Computed values

With DFT (r2SCAN), we obtain for Mn-for-Al substitution at the Σ5 (210)[001] symmetric tilt grain boundary in RuAl of CsCl type (solute swapped for an Al atom 3.5 Å from the plane of the boundary, one per 1.19 nm² of boundary area) (remark: not checked against measurements) an impurity segregation energy with respect to a substitutional lattice site in bulk RuAl (negative if bound) of 0.06 eV.